We ran PBEsol on Ba<sub>4</sub>FeNiO<sub>8</sub> [#7] (+2.25% biaxial strain in the (001) plane) and found that its total magnetic moment per atom is 0.42 μB/atom. We ran GFN1-xTB (tight binding) on MoSi4C5 [P3m1] and found that its elastic stiffness constant C<sub>33</sub> is 333.5 GPa and its elastic stiffness constant C<sub>44</sub> is 62.71 GPa.